Simulation summary

CuCoAl2 (P4/mmm, #123), +2.4% strain along [110], no Poisson relaxation | DFT (LDA) | density of states within about 0.2 eV of the Fermi energy 0.514 states/eV per atom | average electron speed at the Fermi level 4.310 10⁵ m/s | E_strained − E_unstrained 6.777 meV per atom | uniaxial tensile stress (negative in compression) 7.290 GPa